{"compound": "YZnP (yttrium zinc phosphide)", "space_group": "P-6m2", "method": "RPA@r2SCAN", "remark": "doubtful: it includes the strain energy of another functional's geometry", "formation energy [eV per atom]": -0.9}
{"compound": "ZrRu4Ga3", "space_group": "P4/mmm", "method": "DFT (PBEsol)", "formation energy [eV per atom]": -0.5}
{"compound": "Hf2ZnGa3 intermetallic", "space_group": "R-3m", "method": "WC", "remark": "doubtful: it includes the strain energy of another functional's geometry", "formation energy [eV per atom]": -0.4}
{"compound": "In3Ga2Al2As7 (indium gallium aluminum arsenide)", "space_group": "I-4m2", "method": "PET-MAD-S 1.6+D3(BJ) (machine-learned potential)", "formation energy [eV per atom]": -0.4}
{"compound": "Ti2Rh", "space_group": "Fd-3m", "method": "RPA@PBEsol", "remark": "doubtful: it includes the strain energy of another functional's geometry", "formation energy [eV per atom]": 0.1}
{"compound": "Hf2TaSn intermetallic", "space_group": "Ama2", "method": "DFT (r2SCAN)", "formation energy [eV per atom]": -0.1}
{"compound": "NbWRu6Si4 (niobium tungsten ruthenium silicide)", "space_group": "I4/mmm", "method": "DFT (r2SCAN)", "formation energy [eV per atom]": -0.5}
{"compound": "RbKCd2P2 (rubidium potassium cadmium phosphide)", "space_group": "P-3m1", "method": "DFT (r2SCAN)", "formation energy [eV per atom]": -0.5}
{"compound": "AgAuAl2S4", "space_group": "I-4", "method": "DFT (PBEsol)", "formation energy [eV per atom]": -0.7}
{"compound": "Hg7S5SeTe", "space_group": "R3m", "method": "MACE-MPA-0 (machine-learned potential)", "formation energy [eV per atom]": 0.0}
{"compound": "BeZnCd4Te6", "space_group": "Cm", "method": "MS0", "formation energy [eV per atom]": -0.4}
{"compound": "As4Ge3", "space_group": "Fd-3m", "method": "r2SCAN+SOC", "formation energy [eV per atom]": 0.3}
{"compound": "Mg3PtAl3Si2 (magnesium platinum aluminum silicide)", "space_group": "P-62m", "method": "rVV10", "formation energy [eV per atom]": -0.4}
{"compound": "PdZn7 intermetallic", "space_group": "Fm-3m", "method": "DFT (r2SCAN)", "formation energy [eV per atom]": -0.2}
{"compound": "K2CaSnS4 (potassium calcium tin sulfide)", "space_group": "P2/m", "method": "vdW-DF2", "formation energy [eV per atom]": -1.5}
{"compound": "AsInO3", "space_group": "R3m", "method": "DFT (PBEsol)", "formation energy [eV per atom]": -1.4}
{"compound": "Br2CaCl2Rb2", "space_group": "I4/mmm", "method": "DFT (PBEsol)", "formation energy [eV per atom]": -2.1}
{"compound": "LaCu4Pd intermetallic", "space_group": "F-43m", "method": "revTPSS", "formation energy [eV per atom]": -0.2}
{"compound": "YZrInAl intermetallic", "space_group": "P4mm", "method": "hybrid DFT (HSE06)", "formation energy [eV per atom]": -0.4}
{"compound": "Fe3Se (iron selenide)", "space_group": "Cmcm", "method": "WC", "remark": "doubtful: it includes the strain energy of another functional's geometry", "formation energy [eV per atom]": 0.2}
{"compound": "LuHfZr2N (lutetium hafnium zirconium nitride)", "space_group": "P4/mmm", "method": "optB88-vdW", "remark": "doubtful: it includes the strain energy of another functional's geometry", "formation energy [eV per atom]": -0.7}
{"compound": "Sr2RuGaN (strontium ruthenium gallium nitride)", "space_group": "P4/mmm", "method": "DFT (LDA)", "formation energy [eV per atom]": -0.7}
{"compound": "C4CuGaP4", "space_group": "P-43m", "method": "DFT (PBEsol)", "formation energy [eV per atom]": 1.2}
{"compound": "LaZr2Ga2", "space_group": "I4/mmm", "method": "hybrid DFT (HSE06)", "remark": "doubtful: it includes the strain energy of another functional's geometry", "formation energy [eV per atom]": -0.5}
{"compound": "LiAl2 intermetallic", "space_group": "Fm-3m", "method": "RPA@r2SCAN", "formation energy [eV per atom]": 0.2}
{"compound": "Ca2ZnCdSi2 (calcium zinc cadmium silicide)", "space_group": "C2/m", "method": "vdW-DF-C09", "remark": "doubtful: it includes the strain energy of another functional's geometry", "formation energy [eV per atom]": -0.5}
{"compound": "Hf3Co4Zn", "space_group": "R-3m", "method": "DFT (r2SCAN)", "formation energy [eV per atom]": -0.3}
{"compound": "Mg3InGaO6 (magnesium indium gallium oxide)", "space_group": "R3m", "method": "DFT (PBEsol)", "formation energy [eV per atom]": -2.3}
{"compound": "Br4Cl2Cs2Te", "space_group": "I4/mmm", "method": "DFT (PBEsol)", "formation energy [eV per atom]": -1.3}
{"compound": "GaS4Sb3Te2", "space_group": "Cm", "method": "DFT (r2SCAN)", "formation energy [eV per atom]": -0.2}
{"compound": "Na3P2SbSr3", "space_group": "P-62m", "method": "mBEEF", "formation energy [eV per atom]": -0.9}
{"compound": "GeSiTi2", "space_group": "Pmmm", "method": "DFT (PBEsol)", "formation energy [eV per atom]": -0.6}